DFT results

With r2SCAN with semicore states, we obtain for a Ga atom (bonded to 4 O at 1.77 to 1.89 Å) in non-crystalline InGaZnO4 (defect-free, quenched sample 8) (remark: such values missed their lab check; a learned potential made the glass) a quadrupole coupling C_Q of ⁷¹Ga of -29.7 MHz. With transition-state theory on r2SCAN+rVV10, we obtain for bis(ethylcyclopentadienyl)ruthenium adsorbed on a full inhibitor layer of hexafluoroacetylacetone (enol) (bound by Hhfac + NH2* → C5HO2F6* + NH3; 1.7 per nm²) on NH2/NH-terminated amorphous Si3N4 (4.3 NH2/nm², 4.3 NH/nm²) (1.16 nm² cell) (remark: not checked against measurements; one patch of a glass that a learned potential made; the slab has a lower form; with estimated vibrations) a Arrhenius activation energy of molecular desorption (250 °C) of 0.60 eV, a log10 of the prefactor of molecular desorption in s⁻¹ (250 °C) of 18.2, a log10 of the rate constant of molecular desorption in s⁻¹ (150 °C) of 11.1 and a log10 of the rate constant of molecular desorption in s⁻¹ (250 °C) of 12.5. Calculations on ZB AlN containing 8.33% chromium (cation basis) (stress-free, one quasi-random Al44Cr4N48 cell) with LDA (remark: not checked against measurements) yield an energy relative to the wurtzite phase of 15.9 meV per formula unit. With ωB97M(2) with measured sublimation enthalpies, we obtain for the reaction Ir(EtCp)(chd)(g) + 9/2 H2(g) → Ir(s) + 13/2 C2H4(g) (chd: 1,3-cyclohexadiene) (remark: the same calculation in ωB97M-V missed its lab check) a reaction enthalpy at 298 K of 2.39 eV. Calculations on CH adsorbed on the Al/Sc-terminated (111) surface of Al3Sc precovered with Al at 13.8 nm⁻² (1.16 nm² cell) with r2SCAN+rVV10//rev-vdW-DF2 (remark: the same calculation in rev-vdW-DF2 missed its lab check on clean surfaces) yield a formation energy (against CH4(g) and H2(g)) of 0.62 eV and a change in adsorption energy from the clean surface (positive if weaker) of -0.70 eV. With PBEsol ΔSCF on r2SCAN+rVV10 geometries, we obtain for a Br atom (bonded to H, and to Hf of the surface) of intact adsorbed HBr on bare m-HfO2(-111) surface (coverage 0.76 per nm²) (remark: not checked against measurements; at best metastable, as a reacted form is lower) a core-level Br 3d5/2 binding-energy shift (relative to Br bonded to H in gaseous HBr) of -0.56 eV. With r2SCAN molecular dynamics, we obtain for one impact of a neutral 15 eV Ar atom on clean Ru(0001) (incident along the normal, aimed at a point 0.1 Å from the highest Ru atom, on a line that passes 0.10 Å from Ru at the top and 1.48 Å from Ru 2.0 Å below the top, slab at 0 K, depths below the host's highest atom, negative above it) (remark: one trajectory, not a mean) a kinetic energy of the slab (at 1.3 fs) of 0.00 eV, a kinetic energy of the slab (at 8.9 fs) of 0.00 eV, a kinetic energy of the slab (at 16.6 fs) of 0.00 eV, a kinetic energy of the slab (at 24.3 fs) of 0.00 eV, a kinetic energy of the slab (at 34.9 fs) of 2.50 eV and a kinetic energy of the slab (at 54.8 fs) of 4.88 eV. Calculations on YMgPd (P-62m, hexagonal) (r2SCAN structure) with r2SCAN with spin–orbit coupling yield a product ρλ of resistivity and mean free path (constant mean free path, along a) of 25.5 ×10⁻¹⁶ Ω m², a product ρλ of resistivity and mean free path (constant mean free path, along c) of 10.1 ×10⁻¹⁶ Ω m² and a product ρλ of resistivity and mean free path (constant mean free path, from the conductivity's mean over directions) of 16.9 ×10⁻¹⁶ Ω m². Calculations on gaseous C2H5 (name: ethyl radical) with r2SCAN-D4//ωB97X-D3(BJ) yield an adiabatic ionization energy of 8.29 eV. Calculations on the reaction MoO2(acac)2* → MoO(acac)2* + O* on Mo(110) precovered with 3.4 C2H5 per nm² (1.75 nm² cell, acac: acetylacetonate) with rev-vdW-DF2 (remark: this method missed its lab check on clean surfaces' barriers) yield an activation barrier from the adsorbed reactant of 0.69 eV and an energy of the transition state relative to the gas-phase reactant of -4.35 eV. Calculations on aqueous-phase silicon–nitrogen bond hydrolysis assisted by NH3 in silicon nitride modeled as the Si(OH)3-NH2 cluster (3 further explicit waters, etchant at 1 mol/L, associative path) with LC-ωPBE-D3(BJ)/SMD//B3LYP-D4 (remark: this method missed its lab check; the change with temperature is unreliable; ωB97M-V's Si-N barriers are far below those from measured etch rates) yield a log10 of the Eyring rate per bond in s⁻¹ (80 °C, 1 mol/L of etchant) of 5.0. Calculations on a C atom (in a molecule with no bond to the surface; bonded to 3 H and C; one of 8 alike) of intact adsorbed Hf(NEt2)4 on hydroxylated α-cristobalite SiO2(101) (single silanols, 4.9 OH/nm²) (coverage 0.61 per nm²) with HSE06 ΔSCF on r2SCAN+rVV10 geometries (remark: its lab check passed, but had no case like this; at best metastable, as a reacted form is lower) yield a core-level C 1s binding energy (from the vacuum level of the adsorbate-free surface, calibrated to one measured line) of 290.25 eV. With r2SCAN+rVV10, we obtain for the reaction Si-C + HF → Si-F + H-C of one molecule with one Si-C bond in amorphous Si46N32C26H28 (SiCN:H, [H] = 21 at.%) (at one 1.88 Å bond picked as typical, with the attacked Si bonded to 4 C, and the leaving C to 1 H and 3 Si at angles of 92°, 113° and 137° to the bond) (remark: this method missed its lab check on reaction energies; the glass is a bond-switching model; this glass's gap and easiest reactions may be those of defects) a free energy of reaction (each gas at 1 bar, 25 °C) of 0.74 eV, a free energy of reaction (each gas at 1 bar, 400 °C) of 1.32 eV and a free energy of reaction (each gas at 1 bar, 900 °C) of 2.07 eV. With B3LYP-D4/C-PCM, we obtain for the third intermediate in the aqueous cleavage of the Si-O bond of Si(OSiH3)2F-OSiH3 (a cluster model of SiO2) by water (helped by NH4⁺) (3 further explicit waters, etchant at 1 mol/L, associative path; at this point: adduct) a Si-O distance (bond to the leaving group) of 1.980 Å. Calculations on the gas-phase ion-pair formation e⁻ + CH2=C=CH2 → CH2C≡CH⁺ + H⁻ + e⁻ (parent molecule: allene) with ωB97M-V//ωB97X-D3(BJ) (remark: not checked against measurements) yield a thermochemical threshold energy at 0 K of 11.72 eV. With ωB97M-V//ωB97X-D3(BJ), we obtain for the gas-phase dissociation SiH2(NHMe2)⁻ (in loosely held pieces) → SiH2⁻ + HNMe2 (remark: not checked against measurements; the ion is at best metastable; a dipole-bound anion wouldn't show in this basis) a dissociation energy at 0 K of 0.32 eV. With RPBE at r2SCAN's lattice, we obtain for the (H_{i}–Si_{Ga}) defect complex in monoclinic gallium oxide (charge 0, at a 4-fold site of Ga, C1 symmetry, local vibrational mode: the 2nd highest of 5) a harmonic wavenumber of 1592 cm-1. Calculations on cleavage through a sheet of Bi on Cu sites in the (111) plane of Cu (Fm-3m) (4.52 Bi per nm² or 1 per 4 primitive cells of the plane, neutral cell, cut between atomic planes 2.06 Å apart) with r²SCAN (remark: not checked against measurements; the guests by themselves already part the crystal) yield a change in the rigid work of separation per Bi atom (from the pure crystal's) of -2.99 eV, a peak traction (in rigid separation) of 6.41 GPa and a relative change in the peak traction (from the pure crystal's) of -71.2 %. With optB88-vdW//rev-vdW-DF2, we obtain for star-C4 adsorbed on Al-terminated γ-TiAl(110) (star-C4: three bare carbon atoms around a fourth) (remark: the same calculation in rev-vdW-DF2 missed its lab check) a formation energy (against CH4(g) and H2(g)) of 5.18 eV. With r2SCAN ΔSCF on r2SCAN+rVV10 geometries, we obtain for an O atom (in ClMoO2; bonded to Mo; accepting an H bond from N) of the adsorbed product of the step N-H* + MoO2Cl2 → N-MoO2Cl* + HCl on (10-10) surface of GaN with one NH2 group bound to each outermost gallium atom and one hydrogen atom to each outermost nitrogen atom (coverage 1.01 per nm²) (remark: its lab check passed, but had no case like this; the product may have lower forms) a core-level O 1s binding energy (from the vacuum level of the adsorbate-free surface, calibrated to one measured line) of 534.27 eV. With ωB97M-V//ωB97X-D3(BJ), we obtain for gaseous NbI4⁺ (cation of: niobium tetraiodide) a ground-state spin multiplicity of 1. Calculations on gaseous SbS (name: antimony monosulfide) with ωB97M-V//ωB97X-D3(BJ) yield a ground-state spin multiplicity of 2. Calculations on Al(CH3CH(CH2)CH3)2Cl(ads) on aluminum/rhodium-terminated RhAl(110) with rev-vdW-DF2 (remark: this method missed its lab check on binding energies; an adsorbate has partly split) yield a harmonic free energy of adsorption at 10 Pa (200 °C) of -0.71 eV, a harmonic free energy of adsorption at 10 Pa (300 °C) of -0.41 eV and a harmonic free energy of adsorption at 10 Pa (400 °C) of -0.11 eV. Calculations on an excess W atom in non-crystalline Ta2N (relaxed from the largest voids, mean over sites) with r²SCAN (remark: a learned potential made the glass) yield a Bader charge of W (at the easiest hop's saddle) of 0.20 e, a Bader volume of W (at the easiest hop's saddle) of 17.9 Å³, a magnetic moment of W (at the easiest hop's saddle) of 0.0 μB and a distance from W to its nearest atom (at the easiest hop's saddle) of 2.07 Å.